First-principles data

Formula; Case; Functional; Remark; Result
MeOH adsorbed on bare InP(110); coverage 0.68 per nm², intact; RPBE-D3//r²SCAN+rVV10; the same calculation in r2SCAN+rVV10 missed its lab check; adsorption energy (negative if bound) -0.77 eV
SiMe3Cl adsorbed on GaN(0001), with NH2 on three in four of the top Ga atoms and NH3 on the rest; intact molecule, surface coverage 0.95 nm^-2; r²SCAN+rVV10; "not checked against measurements; the slab has an unscreened polarization field"; adsorption energy (negative if bound) -0.44 eV
Rh(111) with adsorbed CH3NC(CH3)NCH2; -; rev-vdW-DF2; this method missed its lab check; "adsorption energy (negative if bound) -3.04 eV; formation energy (against CH4(g), NH3(g) and H2(g)) 3.10 eV"
BMe3 adsorbed on α-cristobalite SiO2(101) with 4.9 single silanols per nm²; intact molecule, surface coverage 0.61 nm^-2; RPBE-D3//r²SCAN+rVV10; the same calculation in r2SCAN+rVV10 missed its lab check; adsorption energy (negative if bound) -0.36 eV
butanal adsorbed on bare β-Mo2N(001); coverage 0.69 per nm², intact; r²SCAN+rVV10; "this method missed its lab check; the surface is metastable, as it has a lower form"; adsorption energy (negative if bound) -2.41 eV
C2H6 adsorbed on hydroxylated m-HfO2(-111), 2.3 terminal + 2.3 bridging OH nm⁻²; intact molecule, surface coverage 0.76 nm^-2; ωB97M-V//r²SCAN+rVV10; not checked against measurements; adsorption energy (negative if bound) -0.41 eV
Ru(EtCp)2 adsorbed on bare Si0.5Ge0.5(100), with buckled dimers (p(2×2)); intact molecule, surface coverage 0.82 nm^-2; RPBE-D3//r²SCAN+rVV10; "the same calculation in r2SCAN+rVV10 missed its lab check; partly dissociated, with a bond stretched by over 18%; one random arrangement of the alloy"; adsorption energy (negative if bound) -0.92 eV
SiCl3CH2CHCH2 on the mixed nickel/silicon-terminated NiSi (111) surface; -; optB88-vdW//rev-vdW-DF2; the same calculation in rev-vdW-DF2 missed its lab check; "adsorption energy (negative if bound) -1.87 eV; formation energy (against CH4(g), SiH4(g), HCl(g) and H2(g)) -1.56 eV"
O2 on the clean bixbyite Y2O3(111) surface; intact molecule, surface coverage 0.52 nm^-2; HSE06-D3//r²SCAN+rVV10; not checked against measurements; adsorption energy (negative if bound) -0.10 eV
NiCp2 adsorbed on Si-terminated NiSi2(111); -; optB88-vdW//rev-vdW-DF2; the same calculation in rev-vdW-DF2 missed its lab check; "adsorption energy (negative if bound) -1.25 eV; formation energy (against Ni(s), CH4(g) and H2(g)) 11.62 eV"
atomic H adsorbed on Co(0001), with a full layer of H in fcc hollows; coverage of 1.19 nm⁻²; rev-vdW-DF2; not checked against measurements; "adsorption energy (negative if bound) -2.15 eV; adsorption energy (against half a free H2 molecule) 0.28 eV"
adsorption structure of SiF4 on bare, non-hydroxylated α-Al2O3(0001); intact molecule, surface coverage 0.73 nm^-2; r²SCAN+rVV10; "not checked against measurements; partly dissociated, with a bond stretched by over 18%; a bond of the surface opens"; adsorption energy (negative if bound) -2.30 eV
N2 adsorbed on Pt(111); -; optB88-vdW//rev-vdW-DF2; the same calculation in rev-vdW-DF2 missed its lab check; "adsorption energy (negative if bound) -0.28 eV; formation energy (against NH3(g) and H2(g)) 1.27 eV"
CO on hydroxylated β-Ga2O3(010) carrying 5.8 on-top and 5.8 bridging OH groups per square nanometre; intact molecule, surface coverage 0.73 nm^-2; RPBE-D3//r²SCAN+rVV10; not checked against measurements; adsorption energy (negative if bound) -0.17 eV
ZnCl2 on the bare copper (111) surface; intact molecule, surface coverage 1.14 nm^-2; rev-vdW-DF2; "the same calculation in r2SCAN+rVV10 missed its lab check; at best metastable, as a reacted form is lower in r2SCAN+rVV10"; adsorption energy (negative if bound) -1.27 eV
InMe3 adsorbed on Mo(110), with half a layer of O in threefold hollows (2×1); coverage 0.89 per nm², intact; rev-vdW-DF2; "not checked against measurements; at best metastable, as a reacted form is lower in r2SCAN+rVV10"; adsorption energy (negative if bound) -0.79 eV
SiF4 adsorbed on H-terminated Si(111), with one H on each top Si atom; intact molecule, surface coverage 0.87 nm^-2; rev-vdW-DF2//r²SCAN+rVV10; not checked against measurements; adsorption energy (negative if bound) -0.14 eV
AlEt3 adsorbed on bare W(110); intact molecule, surface coverage 0.88 nm^-2; r²SCAN+rVV10; "this method missed its lab check; counts from the monomer, though the vapour can be largely dimers; at best metastable, as a reacted form is lower in r2SCAN+rVV10"; adsorption energy (negative if bound) -2.73 eV
O2 adsorbed on a free monolayer of MoS2, with one top S in 16 missing; coverage 0.72 per nm², intact; HSE06-D3//r²SCAN+rVV10; not checked against measurements; adsorption energy (negative if bound) -2.02 eV
SiH3(NiPr2) on AlN(0001) with the top Al atoms 75% NH2- and 25% NH3-covered; intact molecule, surface coverage 1.00 nm^-2; HSE06-D3//r²SCAN+rVV10; "not checked against measurements; the slab has an unscreened polarization field"; adsorption energy (negative if bound) -0.56 eV
hexafluoroacetylacetone (enol) adsorbed on bare rutile SnO2(110); intact molecule, surface coverage 0.78 nm^-2; HSE06-D3//r²SCAN+rVV10; "not checked against measurements; depends on the slab's thickness; at best metastable, as a reacted form is lower in r2SCAN+rVV10"; adsorption energy (negative if bound) -2.34 eV
NH3 adsorbed on bare β-Si3N4(0001); coverage 0.67 per nm², intact; ωB97M-V//r²SCAN+rVV10; "not checked against measurements; the surface is metastable, as it has a lower form"; adsorption energy (negative if bound) -2.88 eV
HF adsorbate on a (111) diamond face whose top carbon atoms each carry one hydrogen atom; intact molecule, surface coverage 1.14 nm^-2; ωB97M-V//r²SCAN+rVV10; not checked against measurements; adsorption energy (negative if bound) -0.11 eV
IrF5 adsorbed on Ir(111); -; RPBE//rev-vdW-DF2; the same calculation in rev-vdW-DF2 missed its lab check; "adsorption energy (negative if bound) -2.15 eV; formation energy (against Ir(s), HF(g) and H2(g)) 3.97 eV"